Calculated properties

1. baddeleyite-type hafnium dioxide, Be at the Hf position (Be(Hf)), C1 geometry, q = -2: PBEsol at r2SCAN's lattice mean distance from Be to 3 O neighbours (for the defect's Be) 1.561 Å